Relaxed structures from a DFT study of the reaction O-H* + WF6 → O-WF5* + HF (first ligand exchange) on TiN(111), with a full layer of O in the places of the next N, and H on one O in three

They can include metastable forms and reference structures, such as a clean host or a free molecule. Learned potentials proposed many of the starting structures, and made any amorphous part.

A slab (F5H3N36O24Ti48W), relaxed in r2SCAN+rVV10 with the first 48 atoms held:
117
Lattice="10.3475 0 0 -5.1737 8.9612 0 0 0 27.5" pbc="T T F"
O 1.725 0 6
O 6.898 0 6
O -0.862 1.494 6
O 4.312 1.494 6
O 1.725 2.987 6
O 6.898 2.987 6
O -0.862 4.481 6
O 4.312 4.481 6
O -3.449 5.974 6
O 1.725 5.974 6
O -0.862 7.468 6
O 4.312 7.468 6
Ti 3.449 0 6.95
Ti 8.623 0 6.95
Ti 0.862 1.494 6.95
Ti 6.036 1.494 6.95
Ti -1.725 2.987 6.95
Ti 3.449 2.987 6.95
Ti 0.862 4.481 6.95
Ti 6.036 4.481 6.95
Ti -1.725 5.974 6.95
Ti 3.449 5.974 6.95
Ti -4.312 7.468 6.95
Ti 0.862 7.468 6.95
N 0 0 8.17
N 5.174 0 8.17
N 2.587 1.494 8.17
N 7.761 1.494 8.17
N 0 2.987 8.17
N 5.174 2.987 8.17
N -2.587 4.481 8.17
N 2.587 4.481 8.17
N 0 5.974 8.17
N 5.174 5.974 8.17
N -2.587 7.468 8.17
N 2.587 7.468 8.17
Ti 1.725 0 9.389
Ti 6.898 0 9.389
Ti -0.862 1.494 9.389
Ti 4.312 1.494 9.389
Ti 1.725 2.987 9.389
Ti 6.898 2.987 9.389
Ti -0.862 4.481 9.389
Ti 4.312 4.481 9.389
Ti -3.449 5.974 9.389
Ti 1.725 5.974 9.389
Ti -0.862 7.468 9.389
Ti 4.312 7.468 9.389
N 8.62 0 10.614
N 0.861 1.499 10.61
N 6.04 1.491 10.613
N -1.72 2.985 10.613
N 3.458 2.985 10.612
N 0.861 4.479 10.616
N 6.033 4.477 10.613
N -1.732 5.974 10.614
N 3.447 5.979 10.612
N 0.864 7.465 10.609
N 6.032 7.47 10.611
N -1.725 8.957 10.614
Ti -0.003 0.013 11.84
Ti 2.583 1.496 11.83
Ti 7.762 1.503 11.823
Ti 5.192 2.97 11.844
Ti 2.591 4.469 11.819
Ti 7.756 4.469 11.849
Ti -0.012 5.983 11.814
Ti 5.175 5.969 11.826
Ti -2.602 7.464 11.83
Ti 0.003 8.96 11.833
Ti 0 2.989 11.855
Ti 2.579 7.473 11.853
N 4.318 1.508 13.058
N 9.478 1.491 13.074
N 1.71 2.985 13.063
N 6.884 2.984 13.066
N -0.858 4.468 13.061
N 4.306 4.485 13.068
N -3.438 5.987 13.064
N 1.727 5.983 13.063
N -0.856 7.464 13.07
N 4.301 7.458 13.056
N -3.438 8.948 13.06
N 1.725 8.953 13.062
Ti 3.489 0.061 14.239
Ti 6.039 1.445 14.217
Ti 8.568 2.987 14.227
Ti 0.902 4.54 14.24
Ti 6.071 4.543 14.243
Ti 5.97 7.471 14.246
Ti 0.907 1.43 14.252
Ti 3.368 2.999 14.252
Ti -1.691 5.894 14.253
Ti 3.459 5.982 14.341
Ti 0.852 7.468 14.345
Ti 3.481 8.931 14.26
O 0.015 0.005 15.235
O 2.593 1.492 15.246
O 2.593 4.488 15.249
O 2.576 7.465 15.245
O -0.009 8.956 15.241
O 0.016 2.993 15.347
O 5.157 2.996 15.343
O 7.754 4.476 15.253
O -0.004 5.98 15.25
O 5.172 5.969 15.251
O -2.585 7.465 15.379
O 7.773 1.488 15.558
H -0.123 2.997 16.311
H 5.284 2.975 16.309
H -2.584 7.47 16.344
W 7.755 1.313 17.511
F 9.098 0.055 17.577
F 6.375 2.609 17.588
F -1.3 2.695 17.573
F 1.327 8.93 17.556
F 7.76 1.413 19.365

A slab (F5H3N36O24Ti48W, net moment 0.7 μB), relaxed in r2SCAN+rVV10 with the first 48 atoms held:
117
Lattice="10.3475 0 0 -5.1737 8.9612 0 0 0 27.5" pbc="T T F"
O 1.725 0 6
O 6.898 0 6
O -0.862 1.494 6
O 4.312 1.494 6
O 1.725 2.987 6
O 6.898 2.987 6
O -0.862 4.481 6
O 4.312 4.481 6
O -3.449 5.974 6
O 1.725 5.974 6
O -0.862 7.468 6
O 4.312 7.468 6
Ti 3.449 0 6.95
Ti 8.623 0 6.95
Ti 0.862 1.494 6.95
Ti 6.036 1.494 6.95
Ti -1.725 2.987 6.95
Ti 3.449 2.987 6.95
Ti 0.862 4.481 6.95
Ti 6.036 4.481 6.95
Ti -1.725 5.974 6.95
Ti 3.449 5.974 6.95
Ti -4.312 7.468 6.95
Ti 0.862 7.468 6.95
N 0 0 8.17
N 5.174 0 8.17
N 2.587 1.494 8.17
N 7.761 1.494 8.17
N 0 2.987 8.17
N 5.174 2.987 8.17
N -2.587 4.481 8.17
N 2.587 4.481 8.17
N 0 5.974 8.17
N 5.174 5.974 8.17
N -2.587 7.468 8.17
N 2.587 7.468 8.17
Ti 1.725 0 9.389
Ti 6.898 0 9.389
Ti -0.862 1.494 9.389
Ti 4.312 1.494 9.389
Ti 1.725 2.987 9.389
Ti 6.898 2.987 9.389
Ti -0.862 4.481 9.389
Ti 4.312 4.481 9.389
Ti -3.449 5.974 9.389
Ti 1.725 5.974 9.389
Ti -0.862 7.468 9.389
Ti 4.312 7.468 9.389
N 8.62 0 10.613
N 0.861 1.499 10.61
N 6.04 1.491 10.612
N -1.72 2.986 10.612
N 3.458 2.986 10.612
N 0.861 4.48 10.615
N 6.033 4.477 10.612
N -1.731 5.974 10.613
N 3.447 5.978 10.612
N 0.864 7.465 10.61
N 6.031 7.47 10.611
N -1.725 8.957 10.613
Ti -0.003 0.011 11.837
Ti 5.177 -0.001 11.833
Ti 2.583 1.497 11.831
Ti 7.762 1.504 11.824
Ti 5.19 2.97 11.843
Ti 2.592 4.469 11.818
Ti 7.758 4.47 11.846
Ti -0.012 5.982 11.815
Ti 5.176 5.969 11.826
Ti -2.602 7.465 11.827
Ti -0.001 2.991 11.853
Ti 2.581 7.473 11.852
N 4.315 1.509 13.057
N 9.479 1.491 13.074
N 1.711 2.986 13.064
N 6.885 2.985 13.065
N -0.857 4.467 13.062
N 4.306 4.486 13.068
N -3.439 5.988 13.063
N 1.726 5.983 13.063
N -0.856 7.464 13.069
N 4.302 7.457 13.057
N -3.438 8.948 13.059
N 1.726 8.953 13.063
Ti 3.49 0.062 14.238
Ti 6.046 1.446 14.219
Ti 8.564 2.984 14.233
Ti 0.901 4.538 14.242
Ti 6.071 4.54 14.242
Ti 5.967 7.473 14.248
Ti 0.905 1.432 14.252
Ti 3.373 2.997 14.256
Ti -1.691 5.894 14.251
Ti 3.46 5.982 14.342
Ti 3.475 8.942 14.267
Ti 0.852 7.468 14.35
O 0.016 0.007 15.232
O 2.592 1.492 15.244
O 2.593 4.488 15.246
O 7.755 4.475 15.25
O -0.004 5.98 15.249
O 5.173 5.969 15.248
O 2.575 7.464 15.241
O -0.011 8.955 15.237
O 0.014 2.993 15.345
O 5.161 2.995 15.34
O -2.585 7.465 15.376
O 7.764 1.48 15.506
H -0.152 2.986 16.308
H 5.332 2.964 16.305
H -2.585 7.47 16.341
W 7.749 1.314 17.533
F -1.311 2.712 17.538
F 1.334 8.915 17.549
F 9.073 0.023 17.576
F 6.37 2.634 17.558
F 7.755 1.453 19.387
